CaYAu2In4 (Amm2, no. 38) by DFT (r2SCAN) => 400–700 nm absorption cross section per volume of a sphere in water in the small-particle limit 13 μm²/μm³, 700–1350 nm absorption cross section per volume of a sphere in water in the small-particle limit 3.9 μm²/μm³
Ru2RhPt6 (C2/m, no. 12) by DFT (r2SCAN) => 400–700 nm absorption cross section per volume of a sphere in water in the small-particle limit 8.6 μm²/μm³, 700–1350 nm absorption cross section per volume of a sphere in water in the small-particle limit 1.4 μm²/μm³
BaLa2CuS4 (Cmcm, no. 63) by r2SCAN+rVV10 => 400–700 nm absorption cross section per volume of a sphere in water in the small-particle limit 3.7 μm²/μm³, 700–1350 nm absorption cross section per volume of a sphere in water in the small-particle limit 12 μm²/μm³
InSnSb (P3m1, no. 156) by r2SCAN+rVV10 => 400–700 nm absorption cross section per volume of a sphere in water in the small-particle limit 7.1 μm²/μm³, 700–1350 nm absorption cross section per volume of a sphere in water in the small-particle limit 1.8 μm²/μm³
Zr2CuAl4 (Cmcm, no. 63) by DFT (r2SCAN) => 400–700 nm absorption cross section per volume of a sphere in water in the small-particle limit 12 μm²/μm³, 700–1350 nm absorption cross section per volume of a sphere in water in the small-particle limit 5.1 μm²/μm³
La3MgPd8 (R3m, no. 160) by DFT (r2SCAN) => 400–700 nm absorption cross section per volume of a sphere in water in the small-particle limit 15 μm²/μm³, 700–1350 nm absorption cross section per volume of a sphere in water in the small-particle limit 4.9 μm²/μm³
V4Mo3Al (P4/mmm, no. 123) by DFT (r2SCAN) => 400–700 nm absorption cross section per volume of a sphere in water in the small-particle limit 9.7 μm²/μm³, 700–1350 nm absorption cross section per volume of a sphere in water in the small-particle limit 2.8 μm²/μm³
AcAl2 (P6/mmm) by DFT (r2SCAN) => 400–700 nm absorption cross section per volume of a sphere in water in the small-particle limit 13 μm²/μm³, 700–1350 nm absorption cross section per volume of a sphere in water in the small-particle limit 5.3 μm²/μm³
Ni12Sn3Sb (P4/mmm, no. 123) by DFT (r2SCAN) => 400–700 nm absorption cross section per volume of a sphere in water in the small-particle limit 21 μm²/μm³, 700–1350 nm absorption cross section per volume of a sphere in water in the small-particle limit 2.8 μm²/μm³
Mn3NiN antiperovskite by DFT (r2SCAN) => 400–700 nm absorption cross section per volume of a sphere in water in the small-particle limit 15 μm²/μm³, 700–1350 nm absorption cross section per volume of a sphere in water in the small-particle limit 5.4 μm²/μm³
YMg5Pd6 (P2/m) by DFT (r2SCAN) => 400–700 nm absorption cross section per volume of a sphere in water in the small-particle limit 29 μm²/μm³, 700–1350 nm absorption cross section per volume of a sphere in water in the small-particle limit 4.2 μm²/μm³
SrNiGe (Pnma, no. 62) by DFT (r2SCAN) => 400–700 nm absorption cross section per volume of a sphere in water in the small-particle limit 26 μm²/μm³, 700–1350 nm absorption cross section per volume of a sphere in water in the small-particle limit 8.1 μm²/μm³
CaPtGe2Si (I4mm, no. 107) by DFT (r2SCAN) => 400–700 nm absorption cross section per volume of a sphere in water in the small-particle limit 14 μm²/μm³, 700–1350 nm absorption cross section per volume of a sphere in water in the small-particle limit 5.3 μm²/μm³
MnCuAl2 (P4/mmm) by DFT (r2SCAN) => 400–700 nm absorption cross section per volume of a sphere in water in the small-particle limit 16 μm²/μm³, 700–1350 nm absorption cross section per volume of a sphere in water in the small-particle limit 7.9 μm²/μm³
Rh3Zn (C2/m, no. 12) by DFT (r2SCAN) => 400–700 nm absorption cross section per volume of a sphere in water in the small-particle limit 9.7 μm²/μm³, 700–1350 nm absorption cross section per volume of a sphere in water in the small-particle limit 2.3 μm²/μm³
Ti5Ga2As (Amm2, no. 38) by DFT (r2SCAN) => 400–700 nm absorption cross section per volume of a sphere in water in the small-particle limit 16 μm²/μm³, 700–1350 nm absorption cross section per volume of a sphere in water in the small-particle limit 4.2 μm²/μm³
Ti5Si3B (P63/mcm, no. 193) by DFT (r2SCAN) => 400–700 nm absorption cross section per volume of a sphere in water in the small-particle limit 14 μm²/μm³, 700–1350 nm absorption cross section per volume of a sphere in water in the small-particle limit 5.6 μm²/μm³
YZrSn (P4/nmm) by DFT (r2SCAN) => 400–700 nm absorption cross section per volume of a sphere in water in the small-particle limit 16 μm²/μm³, 700–1350 nm absorption cross section per volume of a sphere in water in the small-particle limit 5.9 μm²/μm³
Sc3AgAu2 (P4/mmm, no. 123) by DFT (r2SCAN) => 400–700 nm absorption cross section per volume of a sphere in water in the small-particle limit 27 μm²/μm³, 700–1350 nm absorption cross section per volume of a sphere in water in the small-particle limit 9.7 μm²/μm³
Mg5Zr (P4/mmm) by DFT (r2SCAN) => 400–700 nm absorption cross section per volume of a sphere in water in the small-particle limit 9.0 μm²/μm³, 700–1350 nm absorption cross section per volume of a sphere in water in the small-particle limit 2.6 μm²/μm³
La6CoGa2 (P-62m, no. 189) by DFT (r2SCAN) => 400–700 nm absorption cross section per volume of a sphere in water in the small-particle limit 15 μm²/μm³, 700–1350 nm absorption cross section per volume of a sphere in water in the small-particle limit 4.0 μm²/μm³
Y5IrAu2 (Pbam, no. 55) by DFT (r2SCAN) => 400–700 nm absorption cross section per volume of a sphere in water in the small-particle limit 22 μm²/μm³, 700–1350 nm absorption cross section per volume of a sphere in water in the small-particle limit 6.9 μm²/μm³
LaPt9In2 (R-3m, no. 166) by DFT (r2SCAN) => 400–700 nm absorption cross section per volume of a sphere in water in the small-particle limit 13 μm²/μm³, 700–1350 nm absorption cross section per volume of a sphere in water in the small-particle limit 3.1 μm²/μm³
BaPdSn2 (R-3m, no. 166) by DFT (r2SCAN) => 400–700 nm absorption cross section per volume of a sphere in water in the small-particle limit 17 μm²/μm³, 700–1350 nm absorption cross section per volume of a sphere in water in the small-particle limit 7.2 μm²/μm³